DFT results

monoclinic O11Ta2W2 (C2) by r2SCAN => hole mass (along a) 1.5 m_e, hole mass (along b) 5.5 m_e